DFT results

DFT (PBE) gives the (110) surface of TiMoRe2 [Fm-3m] (8.8 Å film) an E_vac − EF of 4.70 eV.
BLYP gives the (100) surface of NiZnAl2 [P21/m] (18.6 Å film) an E_vac − EF of 3.40 eV.
optB88-vdW predicts that the (110) surface of AgNiAl [I4mm] (6.4 Å film) has an E_vac − EF of 4.55 eV.
DFT (PBE) gives the (100) Al2NiCo surface [#51] (8.1 Å thick film) an E_vac − EF of 4.81 eV.
DFT (PBEsol) predicts that the (10-10) epsilon-TaN surface [#189] (16.5 Å thick film) has an E_vac − EF of 4.45 eV. As measured, TaN (phase not stated) has a work function of 4.3 eV (film, approximate, gate metal).
r2SCAN meta-GGA predicts that the (001) surface of CrSb2 [Pnnm] (4.7 Å film) (remark: not the ground state) has an E_vac − EF of 4.19 eV.
PBEsol+D3(BJ) predicts that a sheet of orthorhombic As (4L) (remark: doubtful: the k-mesh, or the interpolation on it, may be too coarse) has an E_vac − EF of 4.38 eV. Experiment gives As (R-3m) a work function of 4.72 eV (photoelectric).
r2SCAN meta-GGA gives the (100) CoRhV2Ge2 surface [#31] (3.7 Å thick film) an E_vac − EF of 4.66 eV.